Simulation summary

Within r2SCAN with spin–orbit coupling, TaMnAl [Imma] is found to have an orbital moments (spins along b, Mn) of -0.010 μB and an orbital moments (spins along c, Mn) of -0.006 μB.
A molybdenum interstitial in BaMo3O10 [P21/c] (Δμ at the growth limit of lowest defect ΔH_f) was studied in r2SCAN with HSE06 band edges, where its formation energy with Fermi level in mid gap equals -0.55 eV.
The 193Ir Mössbauer spectrum of Np2Ir3Zn [R-3m] was studied in r2SCAN, where its quadrupole splitting (Ir) equals 4.59 mm/s, its field gradient Vzz (Ir) equals 26.3 ×10²¹ V/m² and its field gradient's asymmetry (Ir) equals 0.93.
A lanthanum atom occupying a barium lattice site in BaBi2B4O10 [P21/c] (Δμ at the growth limit of lowest defect ΔH_f) was studied in r2SCAN with HSE06 band edges (remark: further charges may be stable), where its formation energy with Fermi level in mid gap equals 0.40 eV.
Within r2SCAN with spin–orbit coupling, Mg2Co3MnS8 [R-3m] is found to have an orbital moments (spins along c, Mn) of 0.002 μB and an orbital moments (spins along a, Mn) of 0.002 μB.
Within r2SCAN+rVV10, a tetragonal Ti5Si4(001)/tetragonal niobium phosphide (001) junction (remark: the work of separation and contact potential missed their lab checks) is found to have a work of separation of 2.73 J/m² and a contact potential of -0.18 eV.
Within r2SCAN+rVV10, the 197Au Mössbauer spectrum of La3AuN [Cmcm] is found to have a quadrupole splitting (Au) of 2.38 mm/s, a field gradient Vzz (Au) of 21.9 ×10²¹ V/m² and a field gradient's asymmetry (Au) of 0.36.
MnPt6Cu [P4/mmm] was studied in r2SCAN with spin–orbit coupling, where its orbital moments (spins along c, Mn) equals 0.028 μB and its orbital moments (spins along a, Mn) equals 0.030 μB.
MgMnB4 [P6/mmm] was studied in r2SCAN with spin–orbit coupling, where its magnetic anisotropy constant equals 0.34 MJ/m³ and its magnetic anisotropy energy equals 0.11 meV per magnetic atom.
Zr4CS [C2/m] was studied in r2SCAN, where its states at Fermi level equals 0.41 per eV per atom and its unenhanced Sommerfeld coefficient equals 5.76 mJ/(mol K²).
Ca2MgSbAs [Cmc21] was studied in r2SCAN+rVV10 and r2SCAN, where its hole polaron mass equals 1.4 m_e.
Within HSE06, Rb2TcS3 [C2/m] is found to have a calculated band gap of 0.97 eV.
SrAlSiH [P3m1] was studied in r2SCAN, where its electron polaron mass equals 0.38 m_e and its hole polaron mass equals 0.77 m_e.
Within r2SCAN, the 197Au Mössbauer spectrum of PtAg8Au2 [Immm] is found to have a quadrupole splitting (Au) of -0.83 mm/s, a field gradient Vzz (Au) of -7.03 ×10²¹ V/m² and a field gradient's asymmetry (Au) of 0.86.
CoNi2Zn [P4/mmm] was studied in r2SCAN, where its elastic constant (C66) equals 52.7 GPa.
Within r2SCAN with HSE06 band edges, a lanthanum atom occupying a barium lattice site in BaGa4O7 [Pmn21] is found to have a transition level above valence band (+1/0) of 4.55 eV, a transition level below conduction band (+1/0) of 0.03 eV, a transition level above valence band (0/-1) of 4.58 eV and a transition level below conduction band (0/-1) of 0.00 eV.